| Crystal | Symmetry | System | Theory | Computed band gap [eV] |
|---|---|---|---|---|
| Pb3STe2 | Immm | +3% (010) biaxial strain | hybrid DFT (HSE06) | 1.0 |